{"formula": "V14Cd3C7", "sg": "P-3m1", "xc": "PBEsol", "volume per atom [A^3/atom]": 12}
{"formula": "Ta12MoO33", "sg": "C2, No. 5", "case": "V_O (q = 0), μ_O at the O-rich limit", "xc": "r2SCAN", "ΔE_f [eV]": 5.0}
{"formula": "BaPtAs", "sg": "P2_13, No. 198", "xc": "r2SCAN", "formation energy per atom [eV atom⁻¹]": -1.2}
{"formula": "CdI2-type HfSe2", "xc": "an optimally tuned hybrid (PBE-based)", "optimally tuned short-range exact-exchange fraction [%]": 30.5, "spread of the WF selected for tuning [Å²]": 2.66}
{"formula": "RhCuGa2", "sg": "Cmme, No. 67", "xc": "r²SCAN+rVV10", "D_calc [g/cc]": 9.57, "E_hull (compound itself excluded from the hull) [meV/atom]": -24, "cohesive energy [eV atom⁻¹]": 4.49, "density of states at the Fermi level [per eV per atom]": 0.11}
{"formula": "SrIn2(P2S6)2", "sg": "P2", "xc": "r²SCAN+rVV10", "volume per atom [A^3/atom]": 24}
{"formula": "Sr3MgZnAs2Se2", "sg": "R3m, No. 160", "case": "(10-17) slab", "xc": "r²SCAN+rVV10", "E_surf [J/m2]": 0.6}
{"formula": "Yb2NiZnSn2", "sg": "Pmc2_1, No. 26", "xc": "r2SCAN", "formation energy per atom [eV atom⁻¹]": -0.6}
{"formula": "InTi8Sn7F48", "sg": "Cmmm, No. 65", "xc": "r2SCAN", "D_calc [g/cc]": 3.09, "E_hull (compound itself excluded from the hull) [meV/atom]": 46, "cohesive energy [eV atom⁻¹]": 4.80}
{"formula": "Hf3Zr3O10Se2", "sg": "Pc, No. 7", "case": "(010) slab", "xc": "r²SCAN+rVV10", "E_surf [J/m2]": 1.7}
{"formula": "ScMoB4", "sg": "Pbam, No. 55", "xc": "r2SCAN", "modulus of elasticity in shear [GPa]": 189, "Young's modulus of elasticity [GPa]": 446}
{"formula": "Li2FeO2", "sg": "C2/m, No. 12", "case": "ion: Li, by: vacancy, directions: 1", "xc": "a learned potential (on structures that it relaxed and DFT didn't)", "MLIP migration energy for vacancy-mediated Li diffusion along the most favorable pathway [eV]": 0.26}
{"formula": "TaW4", "sg": "I4/m", "xc": "PBEsol", "D_calc [g/cc]": 19.02, "E_hull (compound itself excluded from the hull) [meV/atom]": 2, "density of states at the Fermi level [per eV per atom]": 0.36}
{"formula": "SrRh", "sg": "I4_1/amd, No. 141", "xc": "r2SCAN", "remark": "the magnetic order is undecided", "magnetic moment [Bohr magnetons per atom]": 0.1}
{"formula": "TlScO2(OH)2", "sg": "Pm, No. 6", "case": "(110) slab", "xc": "r²SCAN+rVV10", "E_surf [J/m2]": 1.0}
{"formula": "Cs2Zn2HfSeS4", "sg": "C2/c", "xc": "r2SCAN", "modulus of elasticity in shear [GPa]": 15, "Young's modulus of elasticity [GPa]": 39}
{"formula": "LaAc2V2N6", "sg": "I4/mmm, No. 139", "xc": "r2SCAN", "D_calc [g/cc]": 8.10, "E_hull (compound itself excluded from the hull) [meV/atom]": 2, "cohesive energy [eV atom⁻¹]": 5.91, "density of states at the Fermi level [per eV per atom]": 0.26}
{"formula": "ZnBeSe2", "sg": "Pmn2_1, No. 31", "xc": "the study of doping limits (r²SCAN, against HSE06's band edges)", "n-type doping limit below the CBM [eV]": 1.01}
{"formula": "FePd6Pt4Cd", "sg": "P4/mmm", "xc": "r2SCAN", "max. atomic moment [μB]": 3.49, "saturation magnetisation μ_0M_s [T]": 0.40, "abs((N_↑ − N_↓)/(N_↑ + N_↓)) at E_F [%]": 62, "min(E_non-FM) − E_FM [meV per magnetic atom]": 14}
{"formula": "MoSi2N4", "sg": "R3m", "xc": "the study of doping limits (r²SCAN+rVV10, against HSE06's band edges)", "n-type doping limit below the CBM [eV]": -0.89, "p-type dopability limit above the valence band edge [eV]": -1.68, "higher of the two doping limits, each measured into the gap from its band edge [eV]": -0.89}
{"formula": "LiB38N38", "sg": "P-3", "xc": "r²SCAN+rVV10", "formation energy per atom [eV atom⁻¹]": -1.4}
{"formula": "CdInAsTe", "sg": "Pmn2_1, No. 31", "xc": "HSE06", "theoretical minimum direct energy gap [eV]": 0.74, "theoretical E_g (with SOC) [eV]": 0.53}
{"formula": "Sc2WO6", "sg": "P2/c", "xc": "r2SCAN", "magnetic moment [Bohr magnetons per atom]": 0.0}
{"formula": "Ga2Ti4N3", "sg": "R-3m, No. 166", "xc": "r2SCAN", "formation energy per atom [eV atom⁻¹]": -1.5}